Simulation summary

ωB97X-D3(BJ) gives gaseous SiF3⁻ (singlet, anion of: silicon trifluoride) a ZPVE of 0.190 eV.